{"compound": "Sr2ZrSnO6", "space_group": "Pmm2", "method": "HSE06", "remark": "doubtful: it includes the strain energy of another functional's geometry", "E_f [eV atom⁻¹]": -2.82}
{"compound": "Cd2Zn6S5Te3", "space_group": "P3m1", "method": "Stillinger-Weber (force field)", "C44 [GPa]": 27.56, "Poisson's ratio (Voigt–Reuss–Hill average)": 0.332, "isotropic aggregate V_P [km/s]": 5.199, "v_t (polycrystal) [km/s]": 2.607, "Debye temperature derived from elastic moduli [K]": 301.1}
{"compound": "cubic NiSeTe", "space_group": "P213, cubic", "method": "r2SCAN", "E_f [eV atom⁻¹]": -0.21}
{"compound": "monoclinic ZnSnN2", "space_group": "P21/c, monoclinic", "method": "r2SCAN+D3(BJ)", "effective mass of electrons [m_0]": 0.08}
{"compound": "tetragonal Ti2Rh4Ni2B", "space_group": "I4/mmm, tetragonal", "method": "PBEsol", "E_f [eV atom⁻¹]": -0.65}
{"compound": "orthorhombic HfNiSi2", "space_group": "Pmn21, orthorhombic", "method": "r2SCAN", "average DOS within approximately ±0.2 eV of the Fermi level [states/eV per atom]": 0.256}
{"compound": "orthorhombic Fe5Ir", "space_group": "Amm2, orthorhombic", "method": "SOGGA11", "remark": "doubtful: the cell isn't fully relaxed", "average DOS within approximately ±0.2 eV of the Fermi level [states/eV per atom]": 1.423, "largest atomic spin magnetic moment [μB]": 0.126}
{"compound": "hexagonal Hf3In", "space_group": "P63/mmc, hexagonal", "method": "PBEsol", "E_f [eV atom⁻¹]": -0.18}
{"compound": "tetragonal Yb4P2O", "space_group": "I4/mmm, tetragonal", "method": "HSE06", "remark": "4f levels left out", "calculated VBM–CBM gap [eV]": 1.69}
{"compound": "tetragonal NpRh2Ge2", "space_group": "I4/mmm, tetragonal", "system": "uniaxial [001] strain of +4.5%", "method": "PBEsol+SOC", "net magnetic moment μ [μB/atom]": 0.73}
{"compound": "orthorhombic TaMoAuAl5", "space_group": "Pmm2, orthorhombic", "system": "(100) biaxial strain, ε = +1%", "method": "r2SCAN", "volume [Å3/atom]": 15.7}
{"compound": "cubic Cd3PbSe4", "space_group": "Pm-3m, cubic", "method": "PET-MAD-S 1.6 (machine-learned potential)", "compression modulus [GPa]": 59}
{"compound": "beta-MoSi2", "space_group": "P6222", "system": "-1.5% uniaxial strain along [11-20], other dimensions held", "method": "PBEsol", "energy at which optical absorption first reaches 10 per micrometre [eV]": 1.236, "spectral reflectance at 589 nm [%]": 55.65, "n(589 nm)": 5.190, "k at 589 nm": 2.914, "n(193 nm)": 2.166, "k at 193 nm": 3.727, "measured": "unstrained MoSi2 (C11b, I4/mmm): refractive index 4.734 (single crystal, at 590.4 nm, in the basal plane, ellipsometry)"}
{"compound": "monoclinic CoPtCu5", "space_group": "Cm, monoclinic", "system": "(001) biaxial strain, ε = -1%", "method": "PET-OMat-S (machine-learned potential)", "E_strain [meV atom⁻¹]": 1.876, "mean in-plane stress σ_∥ (positive = tensile) [GPa]": -2.426}
{"compound": "Au2HgSiS3Se", "space_group": "Cm", "method": "MACE-MPA-0 (machine-learned potential)", "remark": "doubtful: it relaxed to a cell whose proportions differ from the given one's by over 8%", "softest optical mode frequency at q = 0 (negative if unstable) [cm-1]": 20.36}
{"compound": "tetragonal UPt5Al2", "space_group": "I4/mmm, tetragonal", "method": "HSE06", "remark": "doubtful: it includes the strain energy of another functional's geometry", "E_f [eV atom⁻¹]": -1.18}